DFT results

Calculations on orthorhombic ordered BaS0.2Se0.8 in Immm with DFT-PBEsol (remark: without LO-TO splitting) yield a highest zone-center phonon of 191 cm⁻¹.
With PBE0, we obtain for O-site Cl (next to 1 Al and 3 Ga) in trigonal ScGaAl2O6 in P-3m1 (16.7% Cl) a computed gap between filled and empty levels of 0.000 eV.
With DFT-r2SCAN, we obtain for C substituting for P (4-fold site) in LaCu4P3 in P4/mmm (1 in 12) a substitution energy of 3.26 eV.
With DFT-HSE06, we obtain for P-site As in rhombohedral La8P3NS3 in R-3m (1 in 6) a density of states within about 0.4 eV of the Fermi level of 0.529 states/eV per atom.
Calculations on a neutral vacant Se site (site 4 of 5) in triclinic Zr2TaSe5Te in P1 (36-atom cell, from the pure elements) with r²SCAN+D3(BJ) yield a formation energy of 3.11 eV.
Calculations on orthorhombic MnFe3PtNi3 in Imm2 with HISS yield a density of states within about 0.2 eV of the Fermi level of 0.287 states/eV per atom, a spin polarisation near the Fermi level of -30.48 % and a largest spin moment on one atom of 4.091 μB.
With DFT-HSE06, we obtain for Al-site Ga in orthorhombic MgAlNO in Pca21 (25% Ga) a computed widest gap near the Fermi level of 4.134 eV and a computed gap between filled and empty levels of 4.134 eV.
When LaCuSO (P4/nmm) is measured, the band gap is 3.1 eV (298 K). Calculations on rhombohedral LaCuSO in R3m with GW (G0W0 from r²SCAN) yield a computed band gap of 3.26 eV.